Simulation summary

Compound  Case  Theory  Remark  Stable charge q between the valence and conduction band edges of a-InGaZn4O7 [e]
near-interface Si_Hf in an a-HfO2/a-InGaZn4O7 stack  interface 1, depth 1.2 Å into a-HfO2, 5 oxygen neighbors  HSE06  one site in one model; shallow levels aren't counted; includes a wider rearrangement of the stack  0.00
Ga on Al's site near the interface of amorphous Al2O3 on amorphous InGaZn4O7  0.0 Å into the amorphous InGaZn4O7 from interface 2, at a site bonded to 4 O  HSE06  one site in one model; shallow levels aren't counted  0.00